Calculated properties

Ba5In4Sb6 [Pmmn], 121Sb Mössbauer spectrum / r2SCAN+rVV10 / mean IS (vs. InSb): 0.54 mm/s